Simulation summary

r²SCAN predicts that Si3Sn (space group P3m1) has an E_f of 0.16 eV/atom.
GGA-PBEsol gives LiRbSe2 (space group P6_3/mmc, No. 194) an E_f of -0.72 eV/atom.
PET-OMAD-S (machine-learned potential) gives AlIn3PNSb2 (space group Pmm2, No. 25) (2/2 SL) an E_f of 0.02 eV/atom.
LDA predicts that SnTiS2Se2 (space group P3m1, No. 156) (remark: doubtful: it includes the strain energy of another functional's geometry) has an E_f of -0.91 eV/atom.
SevenNet-l3i5 (machine-learned potential) gives SnZnSe2 (space group Pm, No. 6) an E_f of -0.47 eV/atom.
MACE-MPA-0 (machine-learned potential) predicts that Hf2Mo2CN3 (space group P3m1) has an E_f of -0.66 eV/atom.
r²SCAN predicts that In2AlGaSb4 (space group Pm) (1 + 1 superlattice) has an E_f of -0.22 eV/atom.
RPBE gives AlScBi2O6 (space group R3, No. 146) (1/1 SL) (remark: doubtful: it includes the strain energy of another functional's geometry) an E_f of -2.00 eV/atom.
PET-OMat-S (machine-learned potential) gives Tl2Sr (space group P6_3/mmc, No. 194) an E_f of -0.35 eV/atom.
r²SCAN+rVV10 predicts that SnAlNi2Cu3Ag (space group Pmm2, No. 25) (1/1 SL) (remark: doubtful: it includes the strain energy of another functional's geometry) has an E_f of -0.07 eV/atom.
r²SCAN+SOC predicts that Th2N2BrCl (space group P2_1/m, No. 11) (2/2 SL) has an E_f of -2.36 eV/atom.
GGA-PBEsol gives IrNiY (space group Pma2, No. 28) (2/2 SL) an E_f of -0.65 eV/atom.